Computed values

Calculations on a (100) slab of Ga2HfY2 (P4/mbm, No. 127) (7.3 Å thick film) with v2-sregTM yield a DOS within ~0.2 eV of EF of 1.094 states/eV per atom.
With DFT (PBEsol), we obtain for the (100) surface of CoMnS3 (P21/m) (17.0 Å film) a DOS within ~0.2 eV of EF of 0.532 states/eV per atom, a near-EF spin polarization of -1.89 % and a largest atomic spin magnetic moment of 2.608 Bohr magnetons.
With mBEEF, we obtain for a (110) slab of Bi2In2Au3 (C2/m, No. 12) (4.1 Å thick film) a DOS within ~0.2 eV of EF of 0.524 states/eV per atom.
Calculations on the (11-20) surface of IrRhZn4Si2 (P-6m2) (8.1 Å film) with r2SCAN+SOC yield a DOS within ~0.2 eV of EF of 0.265 states/eV per atom.
With DFT (PBEsol), we obtain for 2H-gold a DOS within ~0.2 eV of EF of 0.306 states/eV per atom and a ⟨vF⟩ of 12.21 10⁵ m/s.
Calculations on a (110) slab of In3PtSc4 (P4/mmm, No. 123) (11.4 Å thick film) with r2SCAN meta-GGA yield a DOS within ~0.2 eV of EF of 0.641 states/eV per atom.
Calculations on ZrSc2N3 (Immm, No. 71) with MS-B86bl yield a DOS within ~0.2 eV of EF of 0.184 states/eV per atom.
Calculations on Co2WSi2 (I4/mmm) with PBEsol+SOC yield a DOS within ~0.2 eV of EF of 0.757 states/eV per atom.
Calculations on a (10-10) slab of RuNb2 (P-3m1, No. 164) (15.6 Å thick film) with AM05 yield a DOS within ~0.2 eV of EF of 0.744 states/eV per atom.
With r2SCAN meta-GGA, we obtain for Ca3MgAg2 (P4/mmm) a DOS within ~0.2 eV of EF of 0.776 states/eV per atom.
With r2SCAN meta-GGA, we obtain for a (110) slab of AlV3 (P4/mmm, No. 123) (8.6 Å thick film) a DOS within ~0.2 eV of EF of 1.003 states/eV per atom.
Calculations on a (110) slab of MoV2Ti (Fm-3m, No. 225) (6.5 Å thick film) with DFT (PBEsol) yield a DOS within ~0.2 eV of EF of 1.546 states/eV per atom.
Calculations on a (110) slab of MoW2Ta3 (P4/mmm, No. 123) (4.5 Å thick film) with r2SCAN meta-GGA yield a DOS within ~0.2 eV of EF of 1.232 states/eV per atom.
With HISS, we obtain for the (100) surface of Ta6Nb5 (C2/m) (11.7 Å film) a DOS within ~0.2 eV of EF of 0.932 states/eV per atom.
With DFT (PBEsol), we obtain for a (110) slab of Zn2HfSc (P4/mmm, No. 123) (6.9 Å thick film) a DOS within ~0.2 eV of EF of 1.122 states/eV per atom.
Calculations on the (010) surface of Ti4Fe2As3 (Amm2) (16.6 Å film) with r2SCAN meta-GGA (remark: doubtful) yield a DOS within ~0.2 eV of EF of 0.532 states/eV per atom, a near-EF spin polarization of -30.77 % and a largest atomic spin magnetic moment of 3.022 Bohr magnetons.
With r2SCAN+SOC, we obtain for a (101) slab of Pt2Rh5 (I4/mmm, No. 139) (8.0 Å thick film) a DOS within ~0.2 eV of EF of 1.585 states/eV per atom.
With r2SCAN meta-GGA, we obtain for the (110) surface of MgNb2Rh3 (P4/mmm) (6.2 Å film) a DOS within ~0.2 eV of EF of 0.826 states/eV per atom.
With r2SCAN meta-GGA, we obtain for a (0001) slab of WTa3 (R-3m, No. 166) (3.8 Å thick film) a DOS within ~0.2 eV of EF of 0.825 states/eV per atom.
With v2-sregTM, we obtain for a (101) slab of ScY3Mg2 (P4/mmm, No. 123) (3.5 Å thick film) a DOS within ~0.2 eV of EF of 2.412 states/eV per atom.
Calculations on the (110) surface of Y4CTe2 (C2/m) (10.9 Å film) with DFT (PBEsol) yield a DOS within ~0.2 eV of EF of 0.684 states/eV per atom.
Calculations on a (0001) slab of AgPt2Mg4 (R-3m, No. 166) (14.2 Å thick film) with LDA+SOC yield a DOS within ~0.2 eV of EF of 0.357 states/eV per atom.
With DFT (PBEsol), we obtain for a (11-20) slab of La5NS4 (R-3m, No. 166) (7.9 Å thick film) a DOS within ~0.2 eV of EF of 0.622 states/eV per atom.
With optB88-vdW, we obtain for a (110) slab of AlNiRuMg (F-43m, No. 216) (12.6 Å thick film) (remark: doubtful) a DOS within ~0.2 eV of EF of 0.644 states/eV per atom.